With HSE06 ΔSCF on r2SCAN+rVV10 geometries, we obtain for a surface O atom (bonded to Hf, and to Zr of the adsorbate; accepting an H bond from O; level with the adsorbate-free surface's top heavy atom) beside the adsorbed product of the step O-Zr(C5H5)(NMe2)2* + H2O → O-Zr(C5H5)(NMe2)(OH)* + HNMe2 (earlier: ZrCp(NMe2)3 binds at O-H and loses NMe2 as HNMe2) on monoclinic HfO2(-111) hydroxylated to 2.3 bridged and 2.3 terminal OH groups/nm² (adsorbate coverage of 0.76 per nm²) (remark: its lab check passed, but had no case like this; the product may have lower forms) an EB(O 1s) (adsorbate-free surface E_vac = 0, calibrated to one experimental line) of 534.81 eV and an O 1s binding energy shift relative to the substrate peak of -0.38 eV.
Calculations on Al-N bond breaking by HCl(aq) in AlN modeled as an AlCl2(H2O)-NHAl(OH)2(H2O) cluster (3 more waters included explicitly, 1 mol dm⁻³ etchant with its components already associated, metal first takes up the new ligand) with ωB97M-V/C-PCM//B3LYP-D4 (remark: this method missed its lab check; includes the metal's uptake of water; the metal may hold too few waters; forms with a further bridge, which can be much lower, were left out) yield a Gibbs energy of activation Δ‡G for TS1 measured from the isolated reactants (formation of the Al-Cl bond, 25 °C) of -15.4 kJ mol⁻¹, a free energy at 25 °C of the intermediate with the bond unbroken and a new non-aqua ligand on the metal centre, relative to the isolated reactants of -32.2 kJ mol⁻¹, a free energy of the second transition state (Al–N bond breaking) relative to the isolated reactants at 25 °C of 24.1 kJ mol⁻¹ and a Gibbs free energy change from the separated reactants to the product complex at 25 °C of -96.0 kJ mol⁻¹.